With HSE06 on r²SCAN+rVV10 geometries, we obtain for layered hexagonal (held flat) ZnO with Ca on 25% of the cation sites (clamped to the wurtzite phase's (0001) plane at 0% biaxial strain, one quasi-random Zn36Ca12O48 cell) (remark: this method missed its lab check) a theoretical band gap (counting any defect levels) of 3.46 eV.

With LDA, we obtain for ZrO2 (polar orthorhombic Pca2₁) doped with Nd on 6.25% of the cation sublattice and charge-balanced by vacancies on 1.56% of O sites ((001) film, -2% biaxial strain, one Zr30Nd2O63 SQS) (remark: not checked against measurements; 4f levels left out) a theoretical band gap (counting any defect levels) of 3.33 eV.